At the r2SCAN+D3(BJ) level, an isolated sheet of Mo$_2$S$_6$W (space group Cm, no. 8) (4 layers) (remark: doubtful) shows an EA of 4.36 eV.
According to PBEsol+D3(BJ), an isolated sheet of BiSbTe$_3$ (space group C2/m, no. 12) (2 layers) has an EA of 4.47 eV.
At the PBE+D3 level, the (11-20) surface of CsICl2 (space group R-3m) (9.0 Å film) shows an EA of 3.53 eV.
At the DFT-PBE level, a sheet of WS3 (space group P4/ncc) (3 layers) shows an EA of 4.78 eV.
At the PW91 level, the (11-20) surface of wurtzite CdS (space group P63mc) (10.5 Å film) shows an EA of 4.45 eV. Measurements on CdS (P63mc) find an electron affinity of 4.5 eV.
According to HSE06@PBE, a sheet of In4BrCl3 has an EA of 2.32 eV.
At the r2SCAN+D3(BJ) level, an isolated sheet of antimony tritelluride (Sb$_2$Te$_3$) (space group R-3m, no. 166) (3 layers) shows an EA of 4.25 eV.
According to DFT-PBE, the AlCdInO$_4$(11-20) surface (space group R3m, no. 160) (8.4 Å film) has an EA of 4.68 eV.
At the DFT-PBE level, the AlB$_2$N$_3$(010) surface (space group Cm, no. 8) (7.9 Å film) shows an EA of 2.73 eV.
According to HSE06@PBE, the (010) surface of GeSiO4 (space group Pc) (15.3 Å film) has an EA of 4.57 eV.
According to DFT-PBEsol, an isolated sheet of CGe$_5$P$_6$ (remark: doubtful) has an EA of 5.06 eV.
According to DFT-HSE06, the (001) surface of galena (PbS) (space group Fm-3m) (8.9 Å film) has an EA of 3.28 eV. In experiments on PbS (Fm-3m), the electron affinity is 4.6 eV (300 K).
At the DFT (LDA) level, the (010) surface of Zn4S3Se (space group Cm) (7.7 Å film) shows an EA of 3.63 eV.
At the r2SCAN+rVV10 level, the ordered Zr$_{0.5}$Ti$_{0.5}$O$_2$(001) surface (space group P2$_1$, no. 4) (15.4 Å film) shows an EA of 1.43 eV.
At the DFT-PBEsol level, a neutral Mg-site vacancy ($\mathrm{V_{Mg}}$) in a sheet of ordered Mg$_{0.5}$Cd$_{0.5}$Cl$_2$ (24-atom cell) shows an EA of 7.92 eV.
At the DFT-r2SCAN level, the (110) face of lithium metagallate (LiGaO$_2$) (space group P4/mmm, no. 123) (6.4 Å film) shows an EA of 4.84 eV.
At the HSEsol level, the B-tantalum(V) oxide(001) surface (13.4 Å film) shows an EA of 5.36 eV. Experimentally, Ta2O5 (phase not stated) has an electron affinity of 3.3 eV.
According to DFT-HSE06, the alpha-copper indium selenide(110) surface (6.1 Å film) has an EA of 4.31 eV. In experiments on CuInSe2 (I-42d), the electron affinity is 4.58 eV.
At the DFT (LDA) level, the ordered Hg$_{0.5}$Zn$_{0.5}$S(11-20) surface (space group P3m1, no. 156) (5.9 Å film) shows an EA of 3.87 eV.
According to DFT-PBEsol, the Al$_3$AsP$_2$(11-20) surface (space group P3m1, no. 156) (9.8 Å film) has an EA of 4.76 eV.
At the r2SCAN+D3(BJ)-ATM level, the (100) surface of Ga3PAs2 (space group Imm2) (4.0 Å film) shows an EA of 3.61 eV.
According to HSEsol, a (11-20) film of Ga2PSb (about 8 Å thick, with As for the outermost Sb) has an EA of 3.77 eV.
At the DFT (LDA) level, an isolated sheet of alpha-anhydrous magnesium chloride (2 layers) shows an EA of 3.20 eV.
At the rVV10 level, a sheet of GeBi2Te4 (space group R-3m) (1 layer) shows an EA of 4.41 eV.